At the r2SCAN, against HSE06's band edges level, Bi on S's site in CuCdAlS3 (Cm) shows a donor transition level below the conduction band minimum of 1.54 eV, an acceptor level position above Ev of 1.12 eV, a deepest defect level measured from the nearest band edge of 0.80 eV, a defect emission peak energy of 0.87 eV and a classical capture barrier of 0.73 eV.
At the the study of a defect in HSE06 (with r2SCAN+rVV10's lattice and size correction) level, a Ta dopant on an Al site (Ta_{Al}) in Al4SbAs3 (P-43m) shows a donor ionisation energy EC − ED calculated with HSE06 of 0.52 eV and a deepest defect energy level above the VBM or below the CBM, whichever is closer (DFT-HSE06) of 0.52 eV.
At the DFT-HSE06 level, Cd2GeTe4 (I-4) shows a net magnetic moment μ of 0.00 Bohr magnetons per atom.
According to DFT-r2SCAN, Ir4Ru5 (I4/mmm) has a ΔHf of -0.01 eV per atom.
At the DFT-r2SCAN level, Sc3BO6 (Pnma) shows an electronic dielectric permittivity εel (r2SCAN meta-GGA) of 3.94.
At the r2SCAN+rVV10 level, Sb2TeS5 (P2_1/m) shows a ΔHf of -0.15 eV per atom.
According to the study of adsorption in HSE06+D4 (starting from r2SCAN's structures), the zinc metasilicate(001) surface (Pbca) has a ΔE_ads(OH) at the HSE06-D4 level of 2.24 eV.
According to DFT-r2SCAN, ZnNa2Si2O6 (Fdd2) has a ρ of 3.11 g/cc, a decomposition energy ΔEd (compound minus competing phases) of -3 meV per atom and an E_coh of 5.27 eV per atom. Measurements on it find a density of 3.1 g/cm³ (zinc chkalovite).